Calculated properties

Compound; Case; Functional; Remark; Result
α-cristobalite SiO2(101) with 4.9 single silanols per nm²; "band of the Si-O stretch of OH bonded to Si (mixed with the motion of the slab's own bonds; the higher in wavenumber of 2 such; one mode per cell) at the reacting site after the step O-HfCl3* + H2O2 → O-HfCl2(OOH)* + HCl (earlier: HfCl4 binds at O-H and loses Cl as HCl), 1.6 nm² cell"; HSE06-D3(BJ); the product may have lower forms; average interatomic distance in the bonds that stretch 1.611 angstrom
a-InGaZnO (In:Ga:Zn = 2:3:1); "Zn atom (bonded to 3 O and 1 H; to 4 O without the defect; 1.69 Å from the defect) at interstitial H (charge -1; as H on metal; nearest metals Ga at 1.7 Å, Zn at 1.7 Å, Ga at 2.5 Å, In at 3.5 Å and In at 3.6 Å)"; r²SCAN; "not checked against measurements; a learned potential made the glass; usually not the lowest form at this charge; includes a lasting rearrangement of the glass; without the cell's charged background, about 0.2 eV higher per unit of positive charge; with the core hole its sign may differ"; "initial-state Zn 1s core-level binding energy shift relative to the Zn average in the defect-free film 0.71 eV; initial-state Zn 1s core-level binding energy shift relative to the same atom in the defect-free structure 0.54 eV"
amorphous In-Zn oxide (In:Zn = 5:1); "In atom (bonded to 5 O; 3.60 Å from the defect) at an O vacancy (charge +2; the missing O was bonded to 4 In; nearest metals In at 1.8 Å, In at 2.4 Å, In at 2.9 Å, In at 3.0 Å and Zn at 3.2 Å)"; r²SCAN; "such values missed their lab check, which had only other elements; a learned potential made the glass"; "¹¹⁵In C_Q -114 MHz; quadrupolar asymmetry 0.63"
a-InGaZnO (In:Ga:Zn = 3:2:1); "In atom (bonded to 5 O; to 6 O without the defect; 2.81 Å from the defect) at an O vacancy holding two H (charge 0; as two H on metals; the missing O was bonded to 2 In, 1 Ga and 1 Zn; nearest metals Zn at 1.7 Å, Ga at 2.0 Å, In at 2.8 Å, In at 2.8 Å and In at 3.2 Å)"; r²SCAN; "not checked against measurements; a learned potential made the glass; includes a lasting rearrangement of the glass; with the core hole its sign may differ"; "initial-state In 1s core-level binding energy shift relative to the In average in the defect-free film 0.53 eV; initial-state In 1s core-level binding energy shift relative to the same atom in the defect-free structure 0.15 eV"
shorted FeCAP made of (001)-oriented Pca21 HfO2 and (0001)-oriented, boron-terminated TiB2 electrodes; single-domain film of 8 cation layers, sharp interfaces, TiB2 (AlB2 structure) strained to the film lattice, P relative to cubic fluorite; TASK on r²SCAN+rVV10 geometries; the same calculation in HSE06 missed its lab check; hole Schottky barrier height with polarization pointing toward the interface 2.14 eV
ferroelectric orthorhombic hafnium oxide; C substituting for O (CO), oxygen site having 4 hafnium neighbours, mean distance 2.18 Å, excess of spin-up over spin-down worth 1 μB at charge +5 and 0 μB at charge +4; HISS; "it has rearranged away from the named sites; one charge is never the lowest (negative U); an unsure charge correction; a lower structure may be missing; such values missed their lab check"; "lattice relaxation energy in charge state +5, starting from the relaxed structure of charge state +4 1.71 eV; Huang–Rhys factor for lattice relaxation after the charge-state change +4 → +5, evaluated in charge state +5 37; energy of the effective phonon mode at charge +5, 1D configuration coordinate for the +5/+4 transition 42 meV; lattice relaxation energy in charge state +4, starting from the relaxed structure of charge state +5 1.79 eV; Huang–Rhys factor for lattice relaxation after the charge-state change +5 → +4, evaluated in charge state +4 36; energy of the effective phonon mode at charge +4, 1D configuration coordinate for the +5/+4 transition 47 meV"
amorphous ternary oxide containing indium and gallium in a mole ratio of 2 to 1; "O atom (bonded to 4 In; 3.88 Å from the defect) at interstitial H (charge +1; as a hydroxyl; nearest metals Ga at 2.3 Å, In at 2.4 Å, Ga at 2.6 Å, In at 3.0 Å and In at 3.4 Å)"; r²SCAN; "such values missed their lab check; a learned potential made the glass"; "oxygen-17 quadrupolar coupling C_Q 2.25 MHz; quadrupolar asymmetry 0.69"
elementary step MoOF4* → MoOF3* + F* on F-covered Mo(110) with 10.7 preadsorbed F atoms per nm²; surface cell area 1.12 nm²; rev-vdW-DF2; "the layer has a lower arrangement that the search missed; the layer rearranges into a higher form than its reference, and a lower one may exist"; "molybdenum-fluorine distance in the activated complex (bond being broken) 2.79 angstrom; absolute value of the transition-state imaginary frequency, frozen slab 8 cm⁻¹; q_Bader(ads) at the TS -1.71 e; ZPVE correction to the forward barrier height -0.01 eV"
AlH3(N(CH3)3) adsorbed on Al-terminated γ-TiAl(110) precovered with 8.8 CH3 per nm²; surface cell area 1.37 nm²; RPBE//rev-vdW-DF2; "the same calculation in rev-vdW-DF2 missed its lab check on clean surfaces; the surface itself rearranges; the layer rearranges into a lower form than its reference; it may split as it lands; the search may have missed a lower arrangement of the layer; may include a further rebuilding of the surface; the layer is metastable"; "adsorption energy E_ads (negative = bound) -0.06 eV; change in E_ads with respect to the pristine surface (positive = less strongly bound) 0.97 eV"
bare ruthenium (0001) substrate; "band of the torsion of CH3 bonded to three Ru (mixed with the rock of CH3 bonded to three Ru; one mode per cell) at the reacting site after the step SiMe3* → SiMe2* + Me* (earlier: SiMe3(NMe2) dissociates at its bond to NMe2), cell area 1.0 nm²"; PBEsol; "not checked against measurements; the product may have lower forms"; IR intensity per cell with the field normal to the surface 0.0 km/mol
In2O3 (Ia-3) doped with tantalum to 4.8×10²⁰ cm⁻³ (1.56% of the indium sites); neutral dopant in a periodic supercell, site coordinated by 6 O, undoped r2SCAN lattice parameters, site symmetry 2, without SOC; r²SCAN; "the same calculation in HSE06 missed its lab check; another form is close in energy, and other methods may prefer it"; "shift of the absorption onset to higher energy on filling the rigid bands of the undoped host with as many electrons 1.221 eV; Drude effective mass of the dopant-free host with as many conduction electrons, modelled with rigid bands 0.389 m_e; rigid-band unscreened plasma energy of the pristine host at equal electron density 1.84 eV"
bare β-Si3N4(0001); C atom (bonded to 2 H, C and Al, and to Si of the surface) of intact adsorbed AlEt3, coverage 0.67 per nm²; PBEsol ΔSCF on r²SCAN+rVV10 geometries; "not checked against measurements; the surface is metastable, as it has a lower form; at best metastable, as a reacted form is lower"; core-level shift (CLS) of C 1s relative to carbon bonded to 2 H, one C and one Al in the free AlEt3 molecule 1.07 eV
gas-phase conversion of WBr5 to W(SiHCl2)Br4 via silylation by SiH2Cl2 with release of HBr; -; ωB97M-V//ωB97X-D3(BJ); -; "Eckart tunnelling factor κ at 100 °C for the highest TS 1; Eckart tunnelling factor κ at 200 °C for the highest TS 1; Eckart tunnelling factor κ at 300 °C for the highest TS 1; Eckart tunnelling factor κ at 400 °C for the highest TS 1"
Al(CH3CH(CH2)CH3)3 adsorbed on Al/Sc-terminated Al3Sc(111) precovered with 5.4 I per nm²; surface cell area 2.03 nm²; RPBE//rev-vdW-DF2; the same calculation in rev-vdW-DF2 missed its lab check on clean surfaces; adsorption energy E_ads (negative = bound) 0.70 eV
clean MgO(100) surface; "C atom (bonded to 3 H and C; one of 6 alike) of intact adsorbed W(NtBu)2(NMe2)2, surface coverage 0.57 nm⁻²"; r²SCAN on r²SCAN+rVV10 geometries; -; "atoms-in-molecules (AIM) charge on C in the ground state 0.07 e; Bader charge of C with the core hole (hole charge included) -1.13 e; ΔN_Bader of the adsorbate (core-hole state minus ground state, overestimates charge transfer) 0.12; highest minus lowest initial-state C 1s core-level shift (CLS) among like atoms 0.19 eV"
cleavage of MoF6* into MoF5* + F* on a Mo3Si(110) slab terminated by Si and pre-covered by 3.0 N(CH3)2 per nm²; surface cell area 1.35 nm²; harmonic transition-state theory on rev-vdW-DF2; "this method missed its lab check on clean surfaces' barriers; the layer rearranges into a higher form than its reference, and a lower one may exist; any barrier to entering the layer is left out; may be too fast, as any rise to the separated fragments isn't counted"; log10 of the reactive sticking probability at 300 °C, assuming no blocking by the layer 0.0